DFT results

[PBEsol] CsCl-type TiCu (remark: without LO-TO splitting): highest zone-center phonon = 210 cm-1